When the (100) surface of Ir8Cu (I4/mmm) (4.0 Å film) is calculated with r2SCAN+SOC, the work function is 4.92 eV.

When the (110) surface of pyrite PdN2 (Pa-3) (6.9 Å film) is calculated with HLE17 (remark: doubtful: a label or description may not fit the structure that was computed), the work function is 5.73 eV.

When the (100) surface of LaIrSn3 (I4mm) (9.5 Å film) is calculated with r2SCAN+SOC, the work function is 4.14 eV.

When the (100) facet of AlCuPd2 (I4/mmm, no. 139) (10.0 Å film) is calculated with PBEsol, the work function is 4.68 eV.

When a (100) slab of InCo2Hf2 (about 7 Å thick (on the ordered crystal's own axes), with Ir for the outermost Co) is calculated with rev-vdW-DF2, the work function is 4.17 eV.

We ran r2SCAN on the (110) facet of tetragonal germanium phosphide (I4mm, no. 107) (5.0 Å film) and found that its work function is 5.05 eV.

We ran PBEsol on the (100) facet of orthorhombic perovskite NbSrO3 (5.7 Å film) and found that its work function is 2.47 eV.

When the (110) facet of Zn2NiSc3 (P4/mmm, no. 123) (6.8 Å film) is calculated with LDA, the work function is 3.33 eV.

When a (10-10) film of CaSn2 (about 12 Å thick, with Ge for the outermost Sn) is calculated with HSE06 (remark: doubtful: this k-mesh is coarse for a metal), the work function is 4.39 eV.

We ran r2SCAN on the (11-20) facet of Ti3HfC2As2 (P3m1, no. 156) (6.4 Å film) and found that its work function is 4.00 eV.

When the (001) surface of TiPd2 (I4/mmm) (8.6 Å film) is calculated with BEEF-vdW, the work function is 4.89 eV.

We ran r2SCAN on the (110) facet of SnRh2 (Pnma, no. 62) (5.0 Å film) and found that its work function is 4.56 eV.

We ran HSE06 on the (010) surface of SrMgAu (Pnma) (8.9 Å film) and found that its work function is 3.02 eV.

When the (100) facet of Zn2AuBaSi (I4mm, no. 107) (4.4 Å film) is calculated with TASK, the work function is 2.43 eV.

We ran BLYP on the (110) facet of Pd3Se (Cmcm, no. 63) (4.5 Å film) and found that its work function is 4.20 eV.

When the (001) surface of YAuSi (Pnma) (3.9 Å film) is calculated with HSE06, the work function is 2.65 eV.

When the (100) facet of Nb3TiC2N2 (I4/mmm, no. 139) (4.4 Å film) is calculated with r2SCAN (remark: doubtful), the work function is 3.02 eV.

We ran HSE12 on the (11-20) facet of Ga2Cu2ScY (P-3m1, no. 164) (4.2 Å film) and found that its work function is 3.79 eV.

When the (110) facet of Al2Au2U (Cmme, no. 67) (4.3 Å film) is calculated with HSE03 (remark: not the ground state), the work function is 4.12 eV.

We ran r2SCAN on the (110) facet of Ti6C3O2 (C2/m, no. 12) (4.3 Å film) and found that its work function is 3.24 eV.

When the (10-10) facet of AlNi3U2 (P63/mmc, no. 194) (4.5 Å film) is calculated with r2SCAN (remark: doubtful), the work function is 3.05 eV.

We ran LDA on the (10-11) facet of Al6Ni (R-3, no. 148) (13.8 Å film) and found that its work function is 4.25 eV.

We ran vdW-DF3-opt2 on the (100) facet of Zn5Au (P21/m, no. 11) (7.7 Å film) and found that its work function is 4.61 eV.

When the (100) facet of Sn2AgMgSr (I-4m2, no. 119) (11.5 Å film) is calculated with r2SCAN, the work function is 3.73 eV.

When a (110) slab of AlCo2Si (about 8 Å thick (on the ordered crystal's own axes), with Zn for the outermost Al) is calculated with HISS (remark: doubtful), the work function is 4.83 eV.

We ran PBEsol on the (100) surface of WPd3 (I4/mmm) (3.8 Å film) and found that its work function is 5.18 eV.

We ran r2SCAN+rVV10 on the (100) facet of Mo2WNb (Immm, no. 71) (9.5 Å film) and found that its work function is 4.13 eV.

When the (100) facet of UBaTe4 (C2/m, no. 12) (12.3 Å film) is calculated with r2SCAN, the work function is 4.35 eV.

We ran HSE06 on the (101) facet of ScSrAs (P4/nmm, no. 129) (11.6 Å film) and found that its work function is 3.34 eV.

We ran r2SCAN+rVV10 on the (10-10) facet of Al4CoRh2Ir (R-3m, no. 166) (4.8 Å film) and found that its work function is 4.69 eV.

We ran HSE06 on the (101) facet of Ga2PdSc3 (P4/mmm, no. 123) (6.3 Å film) and found that its work function is 3.94 eV.

When the (110) facet of Ni2YLaGe4 (Amm2, no. 38) (5.9 Å film) is calculated with PBEsol, the work function is 3.94 eV.